[HSE06+D3(BJ)] aluminum monoselenide (C2/m) (remark: doubtful: it includes the strain energy of another functional's geometry): formation energy = -0.72 eV per atom
[r2SCAN+rVV10] ZrSn2Se6 (C2/m) (remark: doubtful: it includes the strain energy of another functional's geometry): formation energy = -0.77 eV per atom
[r2SCAN] MgAg2TiSe4 (I-4): formation energy = -0.85 eV per atom
[r2SCAN] Hf4GaSi (I422): formation energy = -0.63 eV per atom
[SCAN+rVV10] GaAl3As2Sb2 (P-4m2): formation energy = -0.33 eV per atom
[LDA] InBiSb2Se2Te4 (Pm) (remark: doubtful: it includes the strain energy of another functional's geometry): formation energy = -0.20 eV per atom
[LDA] CaMgRb2I6 (Pm) (remark: doubtful: it includes the strain energy of another functional's geometry): formation energy = -1.71 eV per atom
[PET-OMat-S (machine-learned potential)] MgCdSi2Sb4 (I-4): formation energy = 0.03 eV per atom
[HSE06] TaSi3Ge4 (R3m): formation energy = 0.35 eV per atom
[PET-OMAD-S (machine-learned potential)] Ti2MoRu (Fm-3m): formation energy = -0.39 eV per atom
[HSE06] VNi (P4/mmm): formation energy = -0.11 eV per atom
[LAK] MoTiSi3C5 (P3m1): formation energy = 0.01 eV per atom